Computed values

When Na2TaBiO6 [P4/mmm, #123] (uniaxially strained by -1% along [100]) is calculated with DFT (PBE), the V/N is 13.5 A^3/atom.
We ran DFT (PBEsol) on PbGe2C3 [P3m1, #156] and found that its incompressibility is 146 GPa.
When Zn2CdPb [F-43m, #216] is calculated with DFT (PBEsol), the ΔH_f is 0.26 eV atom⁻¹.
When NbCoCu [Imma] (-1.2% uniaxial strain along [001]) is calculated with DFT (PBEsol), the V/N is 12.7 A^3/atom.
When NbMoN2 [P63/mmc, #194] is calculated with rSCAN, the V/N is 10.5 A^3/atom.
When SrGaAl2Si [P-3m1, #164] (uniaxially strained by -2% along [1-100]) is calculated with r²SCAN+SOC, the calculated VBM–CBM gap is 0.00 eV.
We ran DFT (PBEsol) on vacancy-ordered double perovskite Cs2PtCl6 [Fm-3m] (+1% uniaxial strain along [111]) and found that its electron effective mass m* is 0.84 mₑ.
We ran DFT (PBE) on AuGaSeTe [P4/mmm, #123] and found that its lowest zone-centre optic mode frequency (negative when imaginary) is -60.99 cm⁻¹.
When ZrSi2O6 [C222] is calculated with SevenNet-l3i5 (machine-learned potential), the V/N is 17.6 A^3/atom.
When ordered PbS0.5Se0.5 [P2/m, #10] ((010) biaxial strain, ε = +1%) is calculated with DFT (PBEsol), the elastic strain energy is 1.714 meV atom⁻¹ and the average in-plane stress (σ_xx + σ_yy)/2 (tensile > 0) is 1.005 GPa.
We ran DFT (LDA) on Ti2Mo2S3Se5 [P3m1] (remark: doubtful: it includes the strain energy of another functional's geometry) and found that its ΔH_f is -0.98 eV atom⁻¹.
We ran DFT (PBEsol) on a two-dimensional crystal of Nb2MoS6 and found that its mean nearest-neighbour distance is 2.425 Å, its height difference Δz between the highest and lowest atoms is 3.147 Å, its a is 3.247 Å, its unit cell dimension b is 16.89 Å and its mean distance between the niobium site and the 6 closest atoms is 2.449 Å.